DFT results

Q: What does RPBE on rescaled r²SCAN geometries give for N bound to the Al vacancy in cubic IrAl (Pm3̄m) (remark: not checked against measurements; the real crystal is probably full of vacancies, unlike this ideal one)?
A: The common logarithm of the vacancy content per matrix atom that puts half of the N in N–vacancy complexes at 100 °C is -1.6, the common logarithm of the vacancy content per matrix atom that puts half of the N in N–vacancy complexes at 400 °C is -1.0 and the common logarithm of the vacancy content per matrix atom that puts half of the N in N–vacancy complexes at 800 °C is -0.7.

Q: What does r²SCAN on rescaled RPBE geometries give for the bound vacancy–nitrogen pair in cubic cobalt (Co) (Fm3̄m) (ferromagnetic) (remark: not checked against measurements; this functional tends to overestimate metals' moments)?
A: The common logarithm of the vacancy content per matrix atom that puts half of the N in N–vacancy complexes at 100 °C is -9.1, the common logarithm of the vacancy content per matrix atom that puts half of the N in N–vacancy complexes at 400 °C is -5.4 and the common logarithm of the vacancy content per matrix atom that puts half of the N in N–vacancy complexes at 800 °C is -3.7.

Q: What does PBEsol on rescaled r²SCAN geometries give for N bound to the Ru vacancy in tetragonal Ru₂Al₃ (I4/mmm) (remark: not checked against measurements)?
A: The common logarithm of the vacancy content per matrix atom that puts half of the N in N–vacancy complexes at 100 °C is -14.3, the common logarithm of the vacancy content per matrix atom that puts half of the N in N–vacancy complexes at 400 °C is -8.1 and the common logarithm of the vacancy content per matrix atom that puts half of the N in N–vacancy complexes at 800 °C is -5.2.

Q: What does r2SCAN give for N trapped at a vacancy of Al in RuAl (Pm-3m) (remark: not checked against measurements; the lone vacancy reconstructs, with one Ru atom moved from its own site to a site of Al)?
A: The common logarithm of the vacancy content per matrix atom that puts half of the N in N–vacancy complexes at 100 °C is -7.5, the common logarithm of the vacancy content per matrix atom that puts half of the N in N–vacancy complexes at 400 °C is -4.3 and the common logarithm of the vacancy content per matrix atom that puts half of the N in N–vacancy complexes at 800 °C is -2.8.

Q: What does r²SCAN+rVV10 on rescaled r²SCAN geometries give for N bound to the Al vacancy in cubic OsAl (Pm3̄m) (remark: not checked against measurements; the lone vacancy reconstructs, with one Os atom moved from its own site to a site of Al)?
A: The common logarithm of the vacancy content per matrix atom that puts half of the N in N–vacancy complexes at 100 °C is -10.8, the common logarithm of the vacancy content per matrix atom that puts half of the N in N–vacancy complexes at 400 °C is -6.1 and the common logarithm of the vacancy content per matrix atom that puts half of the N in N–vacancy complexes at 800 °C is -4.0.

Q: What does r2SCAN give for N trapped at a vacancy of Pd in Pd2Si (P-62m) (the lowest of the inequivalent Pd sites) (remark: not checked against measurements)?
A: The common logarithm of the vacancy content per matrix atom that puts half of the N in N–vacancy complexes at 100 °C is -8.6, the common logarithm of the vacancy content per matrix atom that puts half of the N in N–vacancy complexes at 400 °C is -5.0 and the common logarithm of the vacancy content per matrix atom that puts half of the N in N–vacancy complexes at 800 °C is -3.4.

Task: estimate the r²SCAN+rVV10 on rescaled r²SCAN geometries result for N trapped at a vacancy in Mo (Im-3m) (remark: not checked against measurements).
Answer: common logarithm of the vacancy content per matrix atom that puts half of the N in N–vacancy complexes at 100 °C -27.9, common logarithm of the vacancy content per matrix atom that puts half of the N in N–vacancy complexes at 400 °C -15.6 and common logarithm of the vacancy content per matrix atom that puts half of the N in N–vacancy complexes at 800 °C -9.8

Q: What does r2SCAN give for N trapped at a vacancy of Si in NiSi (Pnma) (remark: not checked against measurements)?
A: The common logarithm of the vacancy content per matrix atom that puts half of the N in N–vacancy complexes at 100 °C is -9.7, the common logarithm of the vacancy content per matrix atom that puts half of the N in N–vacancy complexes at 400 °C is -5.6 and the common logarithm of the vacancy content per matrix atom that puts half of the N in N–vacancy complexes at 800 °C is -3.7.

Task: estimate the PBEsol on rescaled r²SCAN geometries result for N trapped at a vacancy of Rh in RhSi (Pnma) (remark: not checked against measurements).
Answer: common logarithm of the vacancy content per matrix atom that puts half of the N in N–vacancy complexes at 100 °C -28.5, common logarithm of the vacancy content per matrix atom that puts half of the N in N–vacancy complexes at 400 °C -15.9 and common logarithm of the vacancy content per matrix atom that puts half of the N in N–vacancy complexes at 800 °C -10.1

Task: estimate the r2SCAN result for N bound to the Al vacancy in cubic rhodium aluminide (RhAl) (Pm3̄m) (remark: not checked against measurements).
Answer: common logarithm of the vacancy content per matrix atom that puts half of the N in N–vacancy complexes at 100 °C -2.9, common logarithm of the vacancy content per matrix atom that puts half of the N in N–vacancy complexes at 400 °C -1.9 and common logarithm of the vacancy content per matrix atom that puts half of the N in N–vacancy complexes at 800 °C -1.5

Task: estimate the PBEsol on rescaled r²SCAN geometries result for N bound to the Si vacancy in orthorhombic titanium monosilicide (TiSi) (Pnma) (remark: not checked against measurements).
Answer: common logarithm of the vacancy content per matrix atom that puts half of the N in N–vacancy complexes at 100 °C -33.8, common logarithm of the vacancy content per matrix atom that puts half of the N in N–vacancy complexes at 400 °C -18.8 and common logarithm of the vacancy content per matrix atom that puts half of the N in N–vacancy complexes at 800 °C -11.8

Q: What does r2SCAN give for the bound vacancy–nitrogen pair in cubic tungsten (W) (Im3̄m) (remark: not checked against measurements)?
A: The common logarithm of the vacancy content per matrix atom that puts half of the N in N–vacancy complexes at 100 °C is -35.6, the common logarithm of the vacancy content per matrix atom that puts half of the N in N–vacancy complexes at 400 °C is -19.8 and the common logarithm of the vacancy content per matrix atom that puts half of the N in N–vacancy complexes at 800 °C is -12.5.